DFT results

## AlRb2B3O7 (space group No. 14)
r²SCAN results
volume: 13.5 Å³/atom

## Th2SbO3 (space group I4/mmm)
r²SCAN results
magnetic moment per atom: 0.00 μB per atom

## copper tungsten selenide (space group No. 28)
r2SCAN+D4 results
smallest energy separation to the next band among states near the valence band maximum: 0.00 eV
lowest hole effective mass in any crystal direction: 0.72 m0
maximum eigenvalue of the hole effective-mass tensor: 1.43 m0
splitting between the top two valence bands at the VBM: 0.04 eV
hole mass anisotropy ratio m*_max/m*_min in the layer plane: 2.0
hole effective mass along the lightest in-plane direction: 0.72 m0

## ReScGe2 (space group No. 55)
r²SCAN results
ħω_p (minimum over directions): 1.71 eV
largest principal value of the plasma frequency tensor: 2.11 eV
rms group velocity of electrons at the Fermi energy: 2.87 10⁵ m/s
resistivity–MFP product: 45.1 10⁻¹⁶ Ω m²
resistivity times electron mean free path along the axis where the product is smallest: 36.8 10⁻¹⁶ Ω m²
highest ρλ among the transport axes: 51.7 10⁻¹⁶ Ω m²

## SnNa2P2 (space group No. 36)
HSE results
calculated bandgap: 0.92 eV

## MgPtB2O6 (space group No. 148)
r²SCAN results
calculated bandgap: 2.75 eV

## In3CdSb4 (space group No. 215)
r2SCAN+rVV10 results
magnetic moment per atom: 0.00 μB per atom

## Mg2LaI7 (space group No. 12)
r2SCAN+rVV10 results
magnetic moment per atom: 0.00 μB per atom

## LiLa2PO6 (space group C2)
a learned potential, harmonic, on a structure that the potential relaxed and DFT didn't results
MLIP-predicted lowest ω_opt(Γ) (< 0 if imaginary): 66 cm-1
ω_max(Γ) (MLIP, no LO-TO splitting): 1086 cm-1
lowest phonon frequency at cell-doubling wavevectors from a machine-learning potential (negative if imaginary): 33 cm-1
wavenumber of the largest imaginary mode from a machine-learned force field (written as negative, 0 if absent): 0 cm-1
highest phonon wavenumber calculated with a machine-learning force field: 1152 cm-1
average vibrational frequency calculated with a machine-learned force field: 421 cm-1

## Sn4As3 (space group R-3m)
r2SCAN+rVV10 results
planar-surface αs: 28 %
localised surface plasmon Q factor (−ε1/ε2) for 1550 nm light: 0.00
1550 nm reflectivity: 56 %
T_vis (daylight, 10 nm thick film): 8 %
ΔR between polarizations at 1550 nm: 2 points
intermediate principal plasma energy normalized to the largest: 1

## WSn2O5 (space group No. 19), no spin
r²SCAN results
ρ: 6.93 g/cm³
crystal binding energy relative to isolated atoms: 5.37 eV atom⁻¹

## Mg2NBr (space group No. 26), no spin
r²SCAN results
volume: 19.2 Å³/atom

## scheelite-type lead(II) tungstate, temperature: 300
Boltzmann equation in PET-MAD, on a structure that the potential relaxed and DFT didn't results
average phonon thermal conductivity at 300 K from Boltzmann transport with an ML potential: 1.34 W/m·K
κL along the highest-κL direction (BTE, MLIP, 300 K): 1.38 W/m·K
smallest principal value of the MLIP-based BTE lattice thermal conductivity tensor at 300 K: 1.26 W/m·K
κL anisotropy (max/min) at 300 K from the phonon BTE with an ML potential: 1.10
κL,avg (300 K, isotopically pure, BTE, MLIP): 1.34 W/m·K
average fractional linewidth Γ/ω at T = 300 K from the phonon BTE with an ML potential: 5.2 %

## SnNaK (space group No. 194)
GGA-PBEsol results
volume: 31.1 Å³/atom

## emplectite CuBiS2
r2SCAN+rVV10 results
me*: 0.59 m0

## ScCdCsSe3 (space group No. 63)
r2SCAN+rVV10 results
static k value: 18.1